{"compound": "ordered Sc₁.₅Al₀.₅BN₃", "space_group": "Cm", "method": "SCAN", "calculated electronic band gap [eV]": 1.95}
{"compound": "zinc-blende ZnS", "method": "GW (G0W0@LDA)", "calculated electronic band gap [eV]": 3.40, "experiment": "band gap = 3.66 eV (β)"}
{"compound": "ordered Zr₀.₅Ti₀.₅Si₀.₅Ge₀.₅", "space_group": "Pmm2", "system": "+1.5% uniaxial strain along [100]", "method": "DFT (PBEsol)", "calculated electronic band gap [eV]": 0.00}
{"compound": "manganotapiolite (MnTa₂O₆)", "method": "DFT (PBEsol)", "remark": "doubtful", "calculated electronic band gap [eV]": 0.83}